Calculated properties

compound, system, method, remark, mean length of the stretching bonds [Å], Cartesian force constant between the bond's two atoms (along the bond) [eV/Å²]
(101) surface of α-cristobalite SiO₂ with 4.9 Q³ silanols/nm², "band of the symmetric C-H stretch of CH3 bonded to Ga (2 modes per cell) at the reacting site after the step Hf-O-H* + GaMe3 → Hf-O-GaMe2* + CH4 (earlier: HfCl4 binds at O-H and loses Cl as HCl, then H2O replaces the grafted group's Cl with OH, releasing HCl (three times)), A_cell = 1.6 nm²", r2SCAN+rVV10, the product may have lower forms, 1.093, 30.4